Simulation summary

## the gas-phase dissociative ionization e⁻ + Ge(NMe2)2 → Ge(NMe2) + NMe2⁺ + 2 e⁻
B2GP-PLYP-D3(BJ)//ωB97X-D3(BJ) results
remark: not checked against measurements; a ground state's spin is unsure; the ion is taken intact, though it has a lower isomer
reaction threshold energy from thermochemistry at 0 K: 11.74 eV

## ZnTe in F-43m, interstitial Co
r²SCAN+rVV10 results
nearest-neighbour Co–Zn distance, charge state +1: 2.67 Å
nearest-neighbour Co–Zn distance, charge state -2: 2.33 Å

## gaseous WFCl3, name: trichlorofluorotungsten
r²SCAN-D4//ωB97X-D3(BJ) results
remark: not checked against measurements
IP_vert: 8.28 eV
first adiabatic ionization energy: 8.01 eV
vertical EA: 1.18 eV
adiabatic electron affinity Eea: 2.09 eV
anion VDE: 3.16 eV

## gas-phase dissociation APTES → Si(OEt)3 + NH2CH2CH2CH2, parent molecule: (3-aminopropyl)triethoxysilane
PBE0-D3(BJ)//ωB97X-D3(BJ) results
remark: not checked against measurements
BDE at 0 K: 3.86 eV

## 2H-WSe2 in P63/mmc, Si incorporated on the Se sublattice
DD-RSH-CAM results
remark: a charge may not be stable
charge-state transition level (-/2-) referenced to the VBM: 1.31 eV
charge-state transition level (-/2-) under the CBM: 0.20 eV

## a-SiO2 slab with 4.1 surface OH per nm², bis(cyclopentadienyl)dihydridomolybdenum adsorbed on a full inhibitor layer of (dimethylamino)trimethylsilane (bound by SiMe3(NMe2) + H* → SiC3H9* + C2H7N; 2.8 per nm²), less one molecule per cell,, 1.45 nm² cell, gas at 10 Pa
transition-state theory on r²SCAN+rVV10 results
remark: not checked against measurements; one patch of a glass that a learned potential made; the slab has a lower form; with estimated vibrations
log10 of the fractional coverage of physisorbed or chemisorbed intact molecules in equilibrium with the gas at 250 °C, not counting reactions: -7.1

## AlB2-type TaB2
optB88-vdW//rev-vdW-DF2 results
remark: not checked against measurements
enthalpy of formation: -0.60 eV atom⁻¹
expt.: formation enthalpy -209.2 kJ/mol, or -0.7227 eV/atom (hexagonal, 298 K)

## a-HfO2 slab with 6.7 surface OH per nm², reaction O-H* + Hf(MeCp)2Me(OMe) → O-Hf(MeCp)2Me* + MeOH (Hf(MeCp)2Me(OMe) = methoxo(methyl)bis(methylcyclopentadienyl)hafnium) at a full inhibitor layer of bis(dimethylamino)dimethylsilane (bound by SiMe2(NMe2)2 + H* → SiC4H12N* + C2H7N; 1.7 per nm²), 1.19 nm² cell, gas at 10 Pa
transition-state theory on HSE06-D3(BJ)//r²SCAN+rVV10 results
remark: not checked against measurements; a product has no bond to the surface, and might desorb; a surface atom is drawn up, over an unknown barrier; from a constrained structure, not a true saddle; one patch of a glass that a learned potential made; with estimated vibrations
log10 of the net rate per site in s⁻¹ at 150 °C, ignoring competing reactions: -18.2
log10 of the net rate per site in s⁻¹ at 250 °C, ignoring competing reactions: -15.5
log10 of the net rate per site in s⁻¹ at 350 °C, ignoring competing reactions: -13.7

## gas-phase dissociation Sn(NMe2)2⁻ → Sn(NMe2) + NMe2⁻
ωB97M-V//ωB97X-D3(BJ) results
remark: not checked against measurements
dissociation energy at 0 K: 2.51 eV

## the reaction Ni(iPr-dad)2(g) + Si2H6(g) → NiSi2(s) + iPr-dad(g) + CH3CHCH2(g) + CH2CCH2(g) + 2 HCN(g) + 5 H2(g), iPr-dad: 1,4-diisopropyl-1,4-diazabutadiene
ωB97M(2) with measured sublimation enthalpies and rev-vdW-DF2's formation energy of the solid results
remark: the same calculation in ωB97M-V missed its lab check
ΔH_298K for the reaction: 3.74 eV

## Al2SiO5 glass, reaction Si-O + HF → Si-F + H-O of one molecule with one Si-O bond, at one 1.58 Å bond picked for a low transition state, with the attacked Si bonded to 4 O, and the leaving O to 1 Si and 1 Al at an angle of 142° to the bond
transition-state theory on r²SCAN+rVV10 results
remark: not checked against measurements; a learned potential made the glass; other bonds change too; may be several orders of magnitude too high; the search is unsure in glasses with a metal; the highest of 4 saddles; the H passes by way of another atom; the attacked bond doesn't fully break; no tunnelling or back reaction
log10 of the rate constant in s⁻¹ from the pre-reaction complex at 25 °C: 1.7
log10 of the number of reactions per bond per second at 25 °C when equilibrated with the gas at 1 bar: 1.7

## gallium zinc oxide (amorphous, 5 Ga per 1 Zn), Zn atom (neighbours O at 1.88, 1.89 and 2.03 Å; nearest metal Ga at 3.02 Å; 3.93 Å from the defect) at an O vacancy (charge +1; the missing O was bonded to 3 Ga; nearest metals Ga at 1.6 Å, Ga at 1.7 Å, Ga at 2.6 Å, Ga at 3.3 Å and Ga at 3.4 Å)
LAK on r²SCAN geometries results
remark: not checked against measurements; a learned potential made the glass; the structure isn't a minimum in HSE06; the isotropic part lacks core polarization; this form is never the stable one in HSE06
isotropic ⁶⁷Zn hyperfine coupling constant: -5.3 MHz
⁶⁷Zn hyperfine coupling Axx (smallest-magnitude principal value): -4.6 MHz
principal value of A(⁶⁷Zn) with the second-largest magnitude: -5.0 MHz
principal ⁶⁷Zn hyperfine coupling constant of largest magnitude: -6.3 MHz

## electron-induced dipolar dissociation of gaseous SiCl2(OH) into SiCl2⁺ and OH⁻
r²SCAN-D4//ωB97X-D3(BJ) results
remark: not checked against measurements
reaction threshold energy from thermochemistry at 0 K: 11.46 eV

## an O vacancy with added N near the interface of amorphous Al2O3 on amorphous InGa3Zn2O8, 0.7 Å into the amorphous Al2O3 from interface 1
HISS results
remark: one site in one model; includes a wider rearrangement of the stack; its depth differs with its charge; the same calculation in HSE06 missed its lab check
(+3/+2) charge transition level above the a-InGa3Zn2O8 VBM: 1.20 eV

## gaseous Nb(SiH2I)I4
ωB97X-D3(BJ) results
electric dipole magnitude: 1.41 D

## dissociation of adsorbed AlH3Cl into adsorbed AlH2Cl and H on Ru(0001)
rev-vdW-DF2 results
remark: this method missed its lab check
activation energy (Ea) relative to the adsorbed reactant state: 0.08 eV